Computed values

film of cubic PdCu3(110) on tetragonal Ag2BaGeS4(110)
functional: r²SCAN+rVV10
shortest distance across: 2.33 Å
interface dipole: 0.63 eV

film of monoclinic Pt6Si5(001) on tetragonal LuVO4(100)
functional: r²SCAN+rVV10
shortest distance across: 1.67 Å
interface dipole: 0.31 eV

film of tetragonal CuInSe2(110) on tetragonal CdSnP2(110)
functional: HSE
remark: not checked against measurements
valence offset (film less substrate): 0.16 eV
conduction offset (film less substrate): -0.31 eV

film of orthorhombic AlGaN2(100) [wurtzite (11-20)] on cubic MgAl2O4(111)
functional: r²SCAN+rVV10
work of separation: 2.24 J/m²
shortest distance across: 1.78 Å
interface dipole: 2.10 eV

VNi3/Ge(111) Schottky junction
functional: r²SCAN
interface energy: 0.57 J/m²

Ti2Pd3/BAs(001) Schottky junction
functional: r²SCAN
interface energy: 0.39 J/m²

Ca(111) on Ta2C(01−12)
functional: r²SCAN+rVV10
work of separation: 2.12 J/m²
work of adhesion (at most twice the metal's surface energy): 1.12 J/m²
contact angle: 0 degrees
spacing: 2.11 Å

In0.1875Al0.8125As0.0625P0.9375/In0.125Ga0.875As0.375P0.625 heterojunction on a (001) GaAs0.375P0.625 substrate
functional: HSE06 + SOC
electron barrier from the first layer into the second: 0.455 eV
hole barrier from the first layer into the second: -0.654 eV
computed first layer's gap: 2.143 eV
computed second layer's gap: 1.943 eV

1L-Bi2Te3/1L-MoS2
functional: r²SCAN+rVV10 with HSE06 band edges
remark: this method failed a lab check: barrier for holes
hole barrier from the lower sheet into the upper: -0.556 eV

film of orthorhombic PbZrO3(001) on tetragonal BaHfN2(001)
functional: r²SCAN+rVV10
work of separation: 2.84 J/m²
shortest distance across: 2.21 Å
interface dipole: 2.31 eV

W(110) on ScB2(10−11)
functional: r²SCAN+rVV10
work of separation: 4.10 J/m²
work of adhesion (at most twice the metal's surface energy): 4.10 J/m²
contact angle: 87 degrees
spacing: 1.79 Å

NiB/β-Ga2O3(010) Schottky junction
functional: r²SCAN
interface energy: 1.08 J/m²

film of tetragonal AgAlSe2(103) on tetragonal AgGaSe2(103), coincidence cell 4
functional: r²SCAN+rVV10 with dielectric-dependent hybrid r²SCAN band edges
remark: not checked against measurements
valence offset (film less substrate): -0.40 eV
conduction offset (film less substrate): 0.78 eV

PtIn2 on Si(110)
functional: r²SCAN
interface energy: 0.80 J/m²

a-Zr0.6Si0.4O2 on a 4H-SiC substrate
functional: r²SCAN with hybrid band edges
remark: a learned potential made the glass
hole barrier: 2.568 eV

F-43m CuCl(110) on F-43m SiGe(110), fit 2
functional: HSE
remark: this method missed its lab check
valence offset (film less substrate): -0.52 eV
conduction offset (film less substrate): 0.81 eV

film of tetragonal Cs2HgO2(001) on hexagonal MoTe2(0001)
functional: r²SCAN+rVV10 with HSE06 band edges
valence offset (film less substrate): 0.20 eV
conduction offset (film less substrate): 2.40 eV

film of tetragonal Ta2Se(001) on GaSe(0001) (P63/mmc)
functional: r²SCAN+rVV10
shortest distance across: 3.59 Å
interface dipole: -0.15 eV

Pnma SrCaGe(001) on P42/mnm SnO2(100)
functional: r²SCAN+rVV10
work of separation: 2.43 J/m²
shortest distance across: 1.99 Å
interface dipole: -3.28 eV

film of monoclinic ScNbO4(010) on monoclinic HfZrO4(001) [ferroelectric hafnia (100)]
functional: r²SCAN+rVV10 with HSE06 band edges
valence offset (film less substrate): 0.08 eV
conduction offset (film less substrate): -0.50 eV

film of rhombohedral RbTbS2(0001) on orthorhombic InPO4(010)
functional: r²SCAN+rVV10 with HSE06 band edges
remark: 4f levels left out
valence offset (film less substrate): 3.90 eV
conduction offset (film less substrate): 2.50 eV

monolayer GaS in contact with TiC(100)
functional: r²SCAN+rVV10
unrelaxed work of separation: 0.461 J/m²
spacing: 2.954 Å
work function of the contact: 4.636 eV
change of vacuum level on adding the sheet: -0.389 eV

film of hexagonal BN(0001) on cubic SiC2N4(111)
functional: r²SCAN+rVV10
shortest distance across: 1.55 Å

monolayer ZrNCl on TiN(110)
functional: r²SCAN+rVV10
remark: the sheet didn't stay whole
unrelaxed work of separation: 1.299 J/m²
spacing: 2.375 Å
work function of the contact: 3.115 eV
change of vacuum level on adding the sheet: 1.431 eV